Computed values

* SnCdEu in P6_3mc: DFT (r2SCAN) shear modulus of elasticity 33.4 GPa, modulus of elasticity 80.9 GPa, lateral contraction ratio ν 0.21, density 7.67 g/cm3, bulk modulus 44.4 GPa, universal anisotropy index A^U 0.35
* Zn4MgSc in P6/mmm: DFT (r2SCAN) C_abs/V of a small sphere in water (400–700 nm) 15 μm²/μm³, C_abs/V of a small sphere in water (700–1350 nm) 7.1 μm²/μm³
* Pb3Mn3TeO14P2 in P321: hybrid DFT (HSE06) computed energy band gap 3.48 eV
* GaAuCu in P4_2/mmc: DFT (r2SCAN) CIELAB lightness L* 87, CIE 1976 a* coordinate -5, CIE b* 1, CIELAB chroma C* 5